Simulation summary

Within r2SCAN, the Co3MnVSi (11-23) surface (R3m, rhombohedral) is found to have a surface formation energy of 2.31 J/m².

The (123) surface of NiGa2 (Immm) (no spin) was studied in r2SCAN, where its surface formation energy equals 1.17 J/m².

As measured, the (111) surface of Ge (Fd-3m) has a surface energy of 1.06 J/m² ((111) face, near liquid nitrogen temperature). Within r2SCAN, the Ge (111) surface is found to have a surface formation energy of 1.35 J/m².

The (001) surface of Ni2CuSi (P4/mmm) (no spin) was studied in r2SCAN, where its surface formation energy equals 1.87 J/m².

Within PBEsol, the Re3Ta5Sc6N16 (211) surface (Amm2, orthorhombic) is found to have a surface formation energy of 2.49 J/m².

the KTiO4H3 (201) surface (P2_13, cubic) was studied in r2SCAN, where its surface formation energy equals 0.26 J/m².

Within r2SCAN, the pyrochlore Hf2Y2O7 (111) surface (Fd-3m, cubic) is found to have a surface formation energy of 1.07 J/m².

the Zn3Ge5Re4O6N10 (10-17) surface (R3m, rhombohedral) was studied in r2SCAN (remark: may be polar), where its surface formation energy equals 1.54 J/m².